Calculated properties

- germanium ditelluride (Pa-3, no. 205), at the lattice parameters of PbTe₂: PET-OMat-S (machine-learned potential) longitudinal acoustic velocity (polycrystalline average) 2.375 km/s, polycrystalline transverse sound velocity 1.491 km/s, Debye temperature (elastic) 143.7 K
- FePt₆Cu (P4/mmm, no. 123): PBEsol near-Fermi-level density of states (DOS, window half-width ≈ 0.2 eV) 0.875 states/eV per atom, DOS spin polarization near E_F -10.15 %, maximum local spin moment 3.135 μB, orbital part of the moment on the most strongly magnetic element 0.038 μB, isotropic shear modulus μ (Hill approximation) 93.92 GPa, modulus of elasticity (Hill average) 251.4 GPa
- NbNi2Al (P4/mmm): rSCAN formation energy from the elements -0.4 eV/atom
- MgV₂Se₄ (C2/m, no. 12): PET-OMat-S (machine-learned potential) isotropic shear modulus μ (Hill approximation) 35.40 GPa, modulus of elasticity (Hill average) 86.56 GPa, polycrystalline Poisson's ratio ν (Hill average) 0.223, longitudinal acoustic velocity (polycrystalline average) 4.301 km/s, polycrystalline transverse sound velocity 2.569 km/s, Debye temperature (elastic) 314.2 K
- AuCu₂GeTe₄ (I-42m, no. 121), under biaxial strain of +2% in the (001) plane: r2SCAN ε_zz (z normal to the (001) plane) -2.748 %
- BaYMn4P4 (P4/mmm), at 3 GPa: r2SCAN near-Fermi-level density of states (DOS, window half-width ≈ 0.2 eV) 0.377 states/eV per atom, DOS spin polarization near E_F -8.97 %, maximum local spin moment 2.048 μB
- Hf₂MoSi₂ (C2/m, no. 12): PBEsol near-Fermi-level density of states (DOS, window half-width ≈ 0.2 eV) 0.511 states/eV per atom
- KTO (Cmmm, no. 65): PBEsol polycrystalline transverse sound velocity 3.093 km/s, Debye temperature (elastic) 433.8 K [lab value: KTaO3 (cubic perovskite, Pm-3m): Debye temperature 594 K (from elastic constants)]
- LiCu₂TaSeS₃ (Ima2, no. 46): MACE-MPA-0 (machine-learned potential) bulk modulus 23 GPa
- Cr3Te2Se2 (C2/m), spins ferromagnetic: r2SCAN lattice constant a 13.77 Å, unit-cell edge length b 3.882 Å, cell parameter along the c axis 6.668 Å, volumetric mass density 5.917 g cm⁻³, ⟨d_NN⟩ 2.614 Å, conventional unit-cell parameter β 116.4 deg
- Ir₃Ag₄Cu (P2/m, no. 10): MS1 near-Fermi-level density of states (DOS, window half-width ≈ 0.2 eV) 1.052 states/eV per atom
- ScSbSe3, sheet, +0.8% biaxial strain in its plane: r2SCAN m_e* 0.26 m_e